bare (1̄11) surface of monoclinic ZrO₂, etch step F2(g) → F (on 1 O and 1 Zr) + F (on 1 Zr), with the surface's Zr-O parted (F2 breaking its F-F bond), simulation box with 1.33 nm² in-plane area / r²SCAN+rVV10 (remark: not checked against measurements) / reaction energy from separated reactants to product -2.47 eV
the reaction Sc(acac)3* → Sc(CH3C(O)CHC(CH2)O)(acac)2* + H* on Sc/Si-terminated ScSi(010) (axes c < a < b), acac: acetylacetonate / rev-vdW-DF2 (remark: this method puts whole depositions too far uphill) / reaction energy at infinite separation of the adsorbed species -0.34 eV
otherwise bare Al₀.₅Ga₀.₅N(101̄0), reaction CH3* + H* → CH4(g) (recombinative desorption) at two bonded surface atoms (Ga-CH3 and N-H), slab model with a 1.27 nm² lateral cell / HSE06-D3(BJ)//r²SCAN+rVV10 (remark: not checked against measurements; one random arrangement of the alloy) / reaction energy including product desorption 1.72 eV / surface reaction energy excluding product desorption 1.40 eV / desorption energy of the gaseous product 0.31 eV
otherwise H-terminated Si(001)-(2×1), reaction Br* + H* → HBr(g) (recombinative desorption) at facing atoms of two dimer rows (Si-Br and Ge-H), simulation box cross-sectional area: 2.36 nm2 / HSE06-D3(BJ)//r²SCAN+rVV10 (remark: not checked against measurements) / energy of the separated products relative to the initial state 3.04 eV
hydroxylated m-HfO₂(1̄11) (2.3 terminal OH nm⁻², 2.3 bridging OH nm⁻²), reaction O-H* + Mn(EtCp)2 → O-Mn(EtCp)* + EtCpH (first ligand exchange), slab model with a 1.31 nm² lateral cell / RPBE//r²SCAN+rVV10 (remark: not checked against measurements; the gas's spin state is unsure) / reaction energy with both reactants and products at infinite separation -0.21 eV / E_rxn at the most stable site found (separated products vs. separated reactants) -0.12 eV / pre-desorption reaction energy, from separated reactants to adsorbed products 0.86 eV
the reaction RhCl(CO)* → RhCl* + CO* on Rh(211) precovered with 5.6 CO per nm², 1.07 nm² cell / r²SCAN+rVV10//rev-vdW-DF2 (remark: this method puts whole depositions too far uphill; an adsorbed state may be short-lived; the slab's lower magnetic state isn't used) / reaction energy at infinite separation of the adsorbed species -0.01 eV
loss of one F atom from adsorbed SiHF₃ to the surface, forming SiHF₂* and F*, on Si-terminated Mo₅Si₃(110) / rev-vdW-DF2 (remark: not checked against measurements) / reaction energy at infinite separation of the adsorbed species -0.82 eV
Si(111):Br with one Br per top Si, etch step F(g) → F (on the site's own Si), with none of the surface's bonds parted (the first reaction of F• near the Si-Si back bond of (*Si)3SiBr), periodic surface cell, 1.15 nm² in area / HSE06-D3(BJ)//r²SCAN+rVV10 (remark: not checked against measurements; its electronic state is in doubt) / reaction energy from the separated reactants to the product -2.20 eV
amorphous HfSiO4, reaction Si-O + CH3OH → Si-OCH3 + H-O of one molecule with one Si-O bond, at one 1.62 Å bond picked for a low transition state, with the attacked Si bonded to 4 O, and the leaving O to 1 Si and 2 Hf at angles of 93° and 171° to the bond / rev-vdW-DF2 on r²SCAN+rVV10 geometries (remark: the same calculation in r2SCAN+rVV10 missed its lab check on reaction energies; a learned potential made the glass; other bonds change too; the search is unsure in glasses with a metal; the attacked bond doesn't fully break) / reaction energy ΔE referenced to the isolated molecule and the bare glass, negative if favorable 0.05 eV
decomposition of SiHCl₃* to SiHCl₂* + Cl* on Co/Si-terminated CoSi(100) preloaded with 1.9 (EtCp)/nm², slab area 1.56 × 10⁻¹⁴ cm² per cell / r²SCAN+rVV10//rev-vdW-DF2 (remark: not checked against measurements; it may split as it lands; the slab's lower magnetic state isn't used) / reaction energy at infinite separation of the adsorbed species -1.34 eV
elementary step Al(CH₃)₃I(ads) + Cu(ads) → Al(CH₃)₂I(ads) + Cu(CH₃)(ads) on η2-CuAl(001) (Al/Cu termination, axes b < c < a) / rev-vdW-DF2 (remark: this method puts whole depositions too far uphill) / reaction energy at infinite separation of the adsorbed species -0.86 eV
In₂O₃ (amorphous), reaction In-O + CH3OH → In-OCH3 + H-O of one molecule with one In-O bond, at one representative 2.19 Å In–O bond, attacked In coordinated by 6 O, leaving O by 4 In at 97°, 98° and 99° to that bond / PBE0-D3(BJ) on r²SCAN+rVV10 geometries (remark: the same calculation in r2SCAN+rVV10 missed its lab check on reaction energies; a learned potential made the glass; other bonds change too; the search is unsure in glasses with a metal; the molecule splits at another bond first; the attacked bond doesn't fully break) / reaction energy ΔE referenced to the isolated molecule and the bare glass, negative if favorable 2.95 eV